DFT results

Crystal, Symmetry, System, Theory, Remark, Result
WRu5Al4, "P4/mmm, no. 123", "(1 0 1) facet, t_film = 11.7 Å", DFT (LDA), -, "near-Fermi-level density of states (DOS, window half-width ≈ 0.2 eV) 0.704 states/eV per atom"
V7W2Mo2, "C2/m, no. 12", "(0 0 1) facet, t_film = 5.7 Å", DFT (PBEsol), -, "near-Fermi-level density of states (DOS, window half-width ≈ 0.2 eV) 1.056 states/eV per atom"
Y3PdCu2, "P4/mmm, no. 123", "neutral Cu monovacancy (V(Cu)), pure-element reservoirs, 24-atom supercell", DFT (r2SCAN), -, defect formation enthalpy ΔHf 1.01 eV
HfTi2V2N5, "I4/mmm, no. 139", -, hybrid DFT (HSE06), -, "near-Fermi-level density of states (DOS, window half-width ≈ 0.4 eV) 0.405 states/eV per atom"
Nb2MoS5Se, "Cm, no. 8", -, rev-vdW-DF2, -, "near-Fermi-level density of states (DOS, window half-width ≈ 0.4 eV) 0.639 states/eV per atom"
CoNi2RuCu3, "Imm2, no. 44", -, DFT (PBEsol), -, enthalpy of formation 0.18 eV atom⁻¹
NbW2SnS8, "P3m1, no. 156", -, GFN1-xTB (tight binding), doubtful: it relaxed to a cell whose proportions differ from the given one's by over 8%, "near-Fermi-level density of states (DOS, window half-width ≈ 0.4 eV) 0.331 states/eV per atom"
A15 Nb3Ge, Pm-3n, "Ni substituting for Nb, 1 in 24", DFT (r2SCAN), -, "near-Fermi-level density of states (DOS, window half-width ≈ 0.4 eV) 0.868 states/eV per atom"